Simulation summary

Formula	Space group	Case	Theory	Remark	Result
ordered W0.5Mo0.5F3	R-3, #148	(0001) surface, terminated by half a plane of Mo over 3 F	r2SCAN+U	-	moment within spheres of topmost atoms (Mo) 2.10 μB
MgCu2SiSe3S	Cm, #8	Se-site N (NSe), site 4b at 0.12 0.23 0.74	r2SCAN with HSE06 band edges	further charges may be stable	unpaired electrons (charge 0) 1; unpaired electrons (charge -1) 0.00
CuAuSn	I4/mmm	(101) surface, ending in Cu over Sn and, on the other side, ending in Sn over Au	r2SCAN meta-GGA	-	mean surface energy 0.99 J/m²; mean tensile surface stress averaged over directions 0.6 N/m
Mg2OSe	Pmmn	O on Se's site, in the growth that favours it most	r2SCAN with HSE06 band edges	-	formation energy with Fermi level in mid gap 1.98 eV